Simulation summary

Hg₃Ga₃SbAs₂Te₃ (Cm, no. 8) by r2SCAN+SOC (remark: doubtful: it includes the strain energy of another functional's geometry) -> ΔH_f -0.24 eV per atom
La₃AgO₆ (P2/m, no. 10) by DFT (PBEsol) -> ΔH_f -2.69 eV per atom
Cd₆Si₂N (Fm-3m, no. 225) by r2SCAN-L -> ΔH_f 0.43 eV per atom
δ-YH2 (Fm-3m) by r2SCAN meta-GGA -> ΔH_f -0.81 eV per atom [measured: formation enthalpy = -225 kJ/mol]